Calculated properties

HSE06 hybrid DFT run on NaCd2InS4 [Amm2] finished: median optical transition energy E_med = 6.615 eV
DFT (PBEsol) run on Zn2AlBiO6 [R3, No. 146] finished: median optical transition energy E_med = 5.567 eV
r2SCAN meta-GGA run on antifluorite Mg2Ge [Fm-3m], +2% uniaxial strain along [001], other dimensions held finished: median optical transition energy E_med = 3.176 eV, E_strained − E_unstrained = 3.115 meV/atom, stress along the uniaxial loading direction (positive for tension) = 2.403 GPa
HSE06+BSE run on Ba2TeSe2 [I4/mmm, No. 139] finished: median optical transition energy E_med = 4.384 eV
MS2 run on SrCuSeF [P4/nmm, No. 129] finished: median optical transition energy E_med = 5.761 eV
r2SCAN+rVV10 run on cubic KCdF3 [Pm-3m, No. 221], in the RbCdF3 lattice finished: median optical transition energy E_med = 14.03 eV
HSE06 hybrid DFT run on Zn2Cd2S2SeTe [Aem2, No. 39] finished: median optical transition energy E_med = 6.154 eV
r2SCAN meta-GGA run on PbGe2Si5 [Pmm2, No. 25], at 2 gigapascals finished: median optical transition energy E_med = 3.715 eV
HSE06+BSE run on Na2HCl [P4/mmm, No. 123] finished: median optical transition energy E_med = 5.209 eV
r2SCAN meta-GGA run on K3Ag3SbAs [R3m, No. 160], at 6 gigapascals finished: median optical transition energy E_med = 2.974 eV
DFT (PBEsol) run on InLuGe2O7 [C2/m, No. 12], in the InScGe2O7 lattice finished: median optical transition energy E_med = 9.526 eV
DFT (PBEsol) run on KNaLiAg3P2 [R3m], on the lattice of KNaLiAu3P2 finished: median optical transition energy E_med = 2.414 eV